We ran r2SCAN+U on NH4NiGa2(PO4)3·2H2O [C2/c, #15] and found that its electrons per atom (filled shells, Ga 4s) is 0.5, its band centre from the valence band top (filled shells, Ga 4s) is -7.65 eV, its electrons per atom (filled shells, Ga 4p) is 0.8, its band centre from the valence band top (filled shells, Ga 4p) is -5.25 eV, its electrons per atom (filled shells, P 3p) is 1.1 and its band centre from the valence band top (filled shells, P 3p) is -5.17 eV.
We ran r2SCAN on AuBBa2Pd6 [R-3m, #166] and found that its elastic constant (C11) is 132 GPa, its elastic constant (C12) is 66.2 GPa, its elastic constant (C13) is 73.8 GPa, its elastic constant (C33) is 133 GPa, its elastic constant (C44) is 36.3 GPa and its elastic constant (C14) is -11.8 GPa.